[r2SCAN] CaCu₂O₃ in Pmmn, orthorhombic: electronic DOS in a window of about ±0.4 eV centered on the Fermi energy = 0.300 states/eV per atom
[r2SCAN] (100)-oriented HfRhPtIn surface in I-4m2, tetragonal, thickness t = 6.3 Å: electronic DOS in a window of about ±0.2 eV centered on the Fermi energy = 0.746 states/eV per atom
[BEEF-vdW] (100)-oriented BaNi₂SnSb surface in P4/nmm, tetragonal, thickness t = 9.0 Å (remark: doubtful: it includes the strain energy of another functional's geometry): γ_surf = 0.72 J/m2
[HSE06] Au₃Sb₂ in P2₁/c, monoclinic, neutral antimony on the gold site (4-fold site), simulation box of 30 atoms: electronic DOS in a window of about ±0.4 eV centered on the Fermi energy = 0.304 states/eV per atom
[MACE-MPA-0 (machine-learned potential)] Sr2CaPdAl3Ge2 in Amm2: isotropic aggregate V_S = 2.523 km/s, Debye temperature derived from elastic moduli = 294.9 K
[r2SCAN+rVV10] MgMnBi₂S₄Br₂ in C2/m, monoclinic, neutral bromine on the sulfur site (3-fold site), simulation box of 30 atoms (remark: not the ground state): total magnetic moment per cell = 14 Bohr magnetons, highest spin magnetic moment among all atomic sites = 4.465 Bohr magnetons
[HSE06] TaVMoRu in P4mm, tetragonal, tungsten substitutional on molybdenum, 1 out of 8: ΔE_sub = 0.22 eV
[r2SCAN] TaCo₃ in I4/mmm, tetragonal, iridium substitutional on cobalt (site 3 of 3), 1 out of 24: length of lattice vector a = 3.627 Å, unit-cell parameter c = 14.44 Å, doped-site bond distance d_avg, averaged over the 12 nearest neighbours = 2.599 Å, volumetric strain based on volume per atom = 1.305 %
[r2SCAN] Ba4HfO6 in R-3c, Sr substituting for Ba (6-fold site), 1 in 16: computed width of the largest electronic gap close to E_F = 3.596 eV, computed gap between the highest occupied and lowest unoccupied levels = 3.596 eV
[HSE06] LuSc3C2F4 in Cm: computed bandgap = 1.87 eV
[HSE06] PdAuAgCu in P4mm, tetragonal, mercury substitutional on gold, 1 out of 8 (remark: doubtful: it includes the strain energy of another functional's geometry): ΔE_sub = 0.20 eV
[PBEsol] Au₅Cu₄Al in P4/mmm, tetragonal, neutral copper vacancy (next to 8 Au and 6 Cu), simulation box of 40 atoms: electronic DOS in a window of about ±0.4 eV centered on the Fermi energy = 0.296 states/eV per atom